DFT results

CuCrO2 [R-3m], temperature: 300 by Boltzmann equation in r²SCAN+U => mean fractional linewidth ⟨Γ/ω⟩ at T = 300 K from the r2SCAN+U phonon Boltzmann equation 0.92 %, off-diagonal share of the phonon thermal conductivity at 300 K in an r2SCAN+U BTE calculation 0.22 %
scheelite-type PbWO4 [I41/a] by Boltzmann equation in r²SCAN => relative coherence contribution to the lattice thermal conductivity at 300 K (r2SCAN) 22 %, highest-to-lowest directional ratio of lattice thermal conductivity κ$_{l}$ at 300 K obtained by solving the BTE with r2SCAN force constants 1.07, smallest eigenvalue of the κ$_{L}$ tensor at 300 K (r2SCAN-BTE) 1.39 W m⁻¹ K⁻¹, r2SCAN average phonon linewidth-to-frequency ratio at 300 K 4.1 %, direction-averaged lattice contribution to the thermal conductivity at 300 K from Boltzmann transport theory at the r2SCAN level 1.45 W m⁻¹ K⁻¹
mercurous molybdate [No. 14], (111) slab by r2SCAN => specific surface energy 0.2 J/m2
alpha-GeTe [R3m] by HSE06 => calculated bandgap 0.8 eV [measured: optical gap 0.5 eV]
MnGa2S4 [I-4] by r2SCAN => D$_{calc}$ 3.50 g/cm^3, signed distance to the hull of all other phases (positive above) -17 meV per atom, cohesive energy per atom 3.88 eV per atom [measured: MnGa2S4 (α, C2/c): density 3.6 g/cm³ (X-ray density)]
ZnAs [Pbca], temperature: 900, bands: hse06, carriers: holes, doping: 19 by AMSET without the carriers' screening of phonons (r²SCAN's bands fitted to HSE06's, with spin-orbit coupling) => p-type Seebeck coefficient S (10¹⁹ cm⁻³, 900 K, AMSET) 371 μV K⁻¹, maximum p-type power factor at 900 K from AMSET 32.0 μW/(cm K²), AMSET best-axis power factor S²σ at optimal hole doping at 900 K 39.0 μW/(cm K²), p-type power factor anisotropy at 900 K (AMSET, best-axis peak over worst-axis value at the same doping) 1.6, ZT_max (p-type, T = 900 K, κ$_{ph}$ assumed) 1.39
Sc$_{2}$Mg$_{3}$Ga$_{6}$Al$_{9}$ [No. 166] by r2SCAN => spectral width of the hyperbolic region 0.00 eV, C* value in CIELAB colour space 1, L* 89, a* value 1, yellowness (b*) -1, minimum ħω_p over polarizations 4.40 eV
Hf$_{2}$TiInB$_{4}$ [No. 187] by phonons alone in r²SCAN, at 300 K => electron mean free path λ at 300 K (r2SCAN) 11.0 nm
ThRu$_{4}$Sb$_{2}$As$_{10}$ [No. 12], (100) slab by r2SCAN => workfunction 4.7 eV
MgIn2SnP4 [I-42m] by r2SCAN => electronic contribution to the dielectric constant from r2SCAN 8.80
ZnBe$_{2}$Te$_{3}$ [No. 44], temperature: 300 by HSE06 => lattice thermal conductivity along the most conductive direction at 300 K from the Boltzmann transport equation with HSE06 24.94 W m⁻¹ K⁻¹, orientation-averaged phonon thermal conductivity at 300 K excluding phonon-isotope scattering (BTE with the HSE06 hybrid functional) 23.62 W m⁻¹ K⁻¹, fraction of the scattering of heat-carrying phonons arising from four-phonon (4ph) processes in an HSE06 Boltzmann transport calculation at 300 K 8.1 %, mean free path above which phonons carry half of the heat at 300 K (Boltzmann transport, HSE06) 165.3 nm, lattice thermal conductivity along the a axis at 300 K from the Boltzmann transport equation with HSE06 19.00 W m⁻¹ K⁻¹, bb component of the lattice thermal conductivity tensor at 300 K (BTE with HSE06 force constants) 24.94 W m⁻¹ K⁻¹
CaCdFeTaO6 [R3] by r²SCAN+U, at 0 K, by one route => P$_{sp}$ 32.9 μC/cm2